Simulation summary

La2Ag4Zn3In [Amm2] by DFT-HSE06 (remark: doubtful: the cell and its end members may not have kept one structure) => energy of mixing from LaAg2Zn2 and LaAg2In2 in the I4/mmm structure 0.376 meV/atom